DFT results

LiTlIrF6 in C2/c by r2SCAN → effective mass of holes in a direction inclined at 10° to [10−1] 9.6 mₑ, m*_h,b 27 mₑ